With r²SCAN+rVV10, we obtain for NdW6Te8 (neodymium tungsten telluride) (R-3) a calculated density of 10.05 g/cc, an energy relative to competing phases of 142 meV per atom and a N(EF) of 0.55 per eV per atom.
With r²SCAN, we obtain for Gd3Si2O8Br (Ima2) a calculated density of 6.16 g/cc, an energy relative to competing phases of 0 meV per atom and an E_coh per atom of 6.63 eV/atom.
Calculations on GaS2 (gallium sulfide) (P-1) with r²SCAN yield a calculated density of 3.12 g/cc, an energy relative to competing phases of 116 meV per atom and an E_coh per atom of 3.48 eV/atom.
With r²SCAN, we obtain for CaHf15O31 (calcium hafnium oxide) (P1) a calculated density of 9.54 g/cc, an energy relative to competing phases of 48 meV per atom and an E_coh per atom of 7.69 eV/atom.
With r²SCAN, we obtain for Ca2Ni4In3 (Cmce) a calculated density of 6.68 g/cc, an energy relative to competing phases of 83 meV per atom, an E_coh per atom of 3.58 eV/atom and a N(EF) of 0.62 per eV per atom.
Calculations on BN (Fmm2) with r²SCAN+rVV10 yield a calculated density of 2.31 g/cc, an energy relative to competing phases of -1227 meV per atom and an E_coh per atom of 6.96 eV/atom. As measured, BN (phase not stated) has a density of 2.25 g/cm³ (ceramic, 0 to 5% porosity). As measured, BN (zincblende, F-43m) has a cohesive energy of 6.8 eV per atom.
With r²SCAN, we obtain for HfSn2 intermetallic (P6222) a calculated density of 10.35 g/cc, an energy relative to competing phases of -2 meV per atom, an E_coh per atom of 4.55 eV/atom and a N(EF) of 0.40 per eV per atom.
With r²SCAN, we obtain for FeIr4Al5 intermetallic (P4/mmm) a calculated density of 12.26 g/cc, an energy relative to competing phases of 21 meV per atom, an E_coh per atom of 6.00 eV/atom and a N(EF) of 0.15 per eV per atom.